Crystal & Symmetry & Case & Method & Remark & Result \\
\hline
cubic nickel disilicide (NiSi2) & Fm-3m, No. 225 & Ga interstitial defect & PBEsol on r²SCAN geometries & not checked against measurements; it pushes an atom of Si off its site & Ga defect formation energy (reference: elemental bulk Ga) 3.67 eV \\
hexagonal Ta2AlC & P63/mmc, No. 194 & Al-site Mg & PBEsol on r²SCAN geometries & not checked against measurements & defect formation energy of dissolved Mg, chemical potentials fixed by bulk Mg and bulk Al 0.94 eV \\